According to r2SCAN, SrAl2Si2O8 in P-3c1 has a rms displacement at 298 K (Sr, c) of 0.085 Å, a rms displacement at 298 K (Sr, perpendicular to c) of 0.097 Å, a rms displacement at 298 K (Al, c) of 0.074 Å, a rms displacement at 298 K (Al, perpendicular to c) of 0.073 Å, a rms displacement at 298 K (Si, c) of 0.073 Å and a rms displacement at 298 K (Si, perpendicular to c) of 0.070 Å.